ordered Mg0.5Cd0.5S (space group I-42d) / PBEsol / formation energy per atom: -1.02 eV atom⁻¹